DFT results

With HSE06, we obtain for Cd₆S₃Se₂Te (P3m1) a volume of 28.2 Å³ per atom.
Calculations on Nb2NiAl3 (P63/mmc) with PBEsol yield a resistivity at 300 K of 19.2 μΩ cm.